SrTl2P2 (P63/mmc) was studied in DFT-PBEsol (remark: doubtful: two programs disagree under PBEsol), where its index of refraction n for 589 nm light equals 4.155. Within OFR2, Ti2Pt2In (P4/mbm) (remark: doubtful) is found to have an index of refraction n for 589 nm light of 3.404. Pt2Se3 (Cmcm) was studied in r2SCAN+rVV10 (remark: doubtful), where its index of refraction n for 589 nm light equals 3.158. V4Mo3Ru (P4/mmm) was studied in DFT-PBEsol (remark: doubtful: two programs disagree under PBEsol), where its index of refraction n for 589 nm light equals 3.514, its 589 nm extinction coefficient equals 3.773 and its 193 nm extinction coefficient equals 2.583. In the lab, SnSe2 (P-3m1) shows a refractive index of 2.88 (along c). Within DFT (r2SCAN), SnSe2 (Pbcn) (remark: doubtful) is found to have an index of refraction n for 589 nm light of 3.598 and a 589 nm extinction coefficient of 1.322. K2CuAuF6 (I4/mmm) was studied in DFT (r2SCAN), where its index of refraction n for 589 nm light equals 0.721, its 589 nm extinction coefficient equals 0.885, its index of refraction n for 193 nm light equals 1.479 and its 193 nm extinction coefficient equals 0.284. In experiments on unstrained FeWO4 (ferberite, P2/c), the refractive index is 2.305 (single listed value for biaxial crystal). Within DFT-PBEsol, ferberite (FeWO4) (P2/c) (+2.25% biaxial strain in the (001) plane) is found to have an index of refraction n for 589 nm light of 3.036 and an index of refraction n for 193 nm light of 1.695. Within OFR2, IrRh2Pt12 (I4/m) (under 20 GPa pressure) (remark: doubtful) is found to have an index of refraction n for 589 nm light of 2.093. KAgCl3 (R-3c) (input structure in space group R-3c) was studied in DFT (r2SCAN), where its index of refraction n for 589 nm light equals 0.740, its 589 nm extinction coefficient equals 0.910, its index of refraction n for 193 nm light equals 1.743 and its 193 nm extinction coefficient equals 0.474. Within EV93, TaCrIr6 (P4/mmm) (remark: doubtful) is found to have an index of refraction n for 589 nm light of 4.558. K2SnSeTe (P21/m) was studied in hybrid DFT (HSE06), where its index of refraction n for 589 nm light equals 3.155, its 589 nm extinction coefficient equals 1.480, its index of refraction n for 193 nm light equals 1.519 and its 193 nm extinction coefficient equals 1.383. Within TASK, YAsTe (Pnma) is found to have an index of refraction n for 589 nm light of 3.780, an index of refraction n for 193 nm light of 1.624 and a 193 nm extinction coefficient of 2.285.